SiOCH model surface of methylated a-SiO2 (2.8 Si-CH3/nm², 1.4 OH/nm²), reaction O-H* + Ge2H6 → O-GeH2(GeH3)* + H2, 1.45 nm² supercell, gas pressure 10 Pa; transition-state theory on optB88-vdW//r2SCAN+rVV10 (remark: r2SCAN+rVV10 missed its lab check on sticking probabilities; one patch of a glass that a learned potential made; the slab may have a lower form); E_a(from adsorbed state, 250 °C) in the Arrhenius rate law: 1.81 eV; log10 k_fwd (k_fwd in s⁻¹, adsorbed reactant) at 250 °C: -5.7; log10 of the reverse rate constant in s⁻¹ at 250 °C: -8.3; decadic logarithm of the reaction probability per incident molecule at 250 °C: -16.6
Be-doped, O-deficient anatase TiO2 (1 Be_Ti + 1 V_O in 8 f.u.), lowest-energy configuration found, zero stress, space group P1, axes of the ideal anatase cell with a ≤ b; PBEsol (remark: the same calculation in PBEsol on the r2SCAN+rVV10 structure missed its lab check); optical dielectric constant ε_opt (E ∥ a): 5.86; clamped-ion permittivity along the b axis: 5.27; high-frequency dielectric constant along c: 5.46
Ar–Br pair (neutral atoms, isolated), energetically lowest electronic state obtained; scalar-relativistic r2SCAN; ε_HOMO(R = 1.8 Å): -3.49 eV; ε_HOMO(R = 2 Å): -5.07 eV; ε_HOMO(R = 2.2 Å): -6.39 eV; ε_HOMO(R = 2.4 Å): -7.24 eV; ε_HOMO(R = 2.6 Å): -7.37 eV; ε_HOMO(R = 2.8 Å): -7.48 eV
cyclo-[C(CHCH3)CHCHCHCH] on Si-terminated CoSi2(111); optB88-vdW//rev-vdW-DF2 (remark: the same calculation in rev-vdW-DF2 missed its lab check); adsorption energy (negative values indicate binding): -1.61 eV; formation energy with CH4(g) and H2(g) as reference states: 6.61 eV
carborundum in P63mc, 4H, tensile loading ∥ [2-1-13], uniaxial stress state; HSE06 on r2SCAN geometries (remark: the same calculation in r2SCAN missed its lab check); ideal tensile strength (ITS) estimate at the critical strain from r2SCAN: 52.9 GPa
transfer of one N(CH3)2 group from adsorbed Mo(N(CH3)2)3 to the Si-terminated Mo3Si(110) surface to leave adsorbed Mo(N(CH3)2)2; harmonic transition-state theory on optB88-vdW//rev-vdW-DF2 (remark: the same calculation in rev-vdW-DF2 missed its lab check on barriers); 200 °C forward rate constant, log10(k/s⁻¹): 8.0; 300 °C forward rate constant, log10(k/s⁻¹): 9.0; 400 °C forward rate constant, log10(k/s⁻¹): 9.6; log10 k_b (s⁻¹ per site, unit coverages) at 300 °C: 6.0
indium gallium zinc oxide in P2/m, point defect Au(Ga), ordered cations, ground-state configuration in each charge state; r2SCAN (remark: not checked against measurements); E(+1/0) - E_VBM: 0.02 eV; rate of change with pressure of E_T − E_V for the (+1/0) level: -6 meV/GPa; ∂(E_CBM − ε(+1/0))/∂P: 26 meV/GPa
hafnium zirconate in Pc, point defect Ga(Hf), polar orthorhombic phase, Hf and Zr in alternate (001) planes, charge -1, atom: O with 1 Hf at 2.03 Å and 2 Zr at 2.03 to 2.14 Å, 2.7 Å from the defect; r2SCAN ΔSCF (remark: such values missed their lab check); O 1s XPS chemical shift vs. the equivalent site in the defect-free crystal: -0.63 eV; O 1s binding energy minus its site-averaged value in the defect-free lattice: -0.41 eV; initial-state O 1s binding-energy shift with respect to the corresponding site in the pristine crystal: -0.63 eV; final-state term of the O 1s CLS (referenced to the equivalent site in the defect-free bulk): 0.00 eV